Q: What does r²SCAN+rVV10 give for monoclinic CsFe4HC13O13 (Cc)?
A: The average QTAIM charge of Cs is 0.95 e, the average QTAIM charge of Fe is 0.78 e, the average QTAIM charge of H is -0.24 e, the average QTAIM charge of C is 0.92 e and the average QTAIM charge of O is -1.21 e.

Q: What does DFT-r2SCAN give for ZnAl7 (Fm-3m)?
A: The density of states at the Fermi level is 0.28 per eV per atom.

Q: What does r²SCAN+rVV10 give for RbCaVS4 (P21/m)?
A: The average QTAIM charge of Rb is 0.84 e, the average QTAIM charge of Ca is 1.54 e, the average QTAIM charge of V is 1.60 e and the average QTAIM charge of S is -1.00 e.

Q: What does DFT-r2SCAN give for KGaP2S7 (C2)?
A: The atomic volume is 24.3 Å³/atom.